rhombohedral lithium niobate (R3c), neutral Oᵢ, 40-atom supercell
functional: HSE06@PBE
calculated largest eigenvalue gap in the neighborhood of the Fermi level: 4.821 eV
calculated gap between the highest occupied and lowest unoccupied levels: 4.821 eV
measured: undoped LiNbO3 (R3c): band gap = 4.0 eV (approximate value)

rock-salt BaSe (Fm-3m), (001) surface, 6.7 Å film
functional: PBE0@PBE
electron affinity (EA): 1.43 eV
measured: BaSe (cubic, Fm-3m): electron affinity = 0.95 eV (298 K)

In₂GeSiO₇ (Cm)
functional: SevenNet-l3i5 (machine-learned potential)
mean atomic volume: 12.9 Å3/atom

SnGe3SSe3 (R3m)
functional: rev-vdW-DF2
E_form: -0.32 eV per atom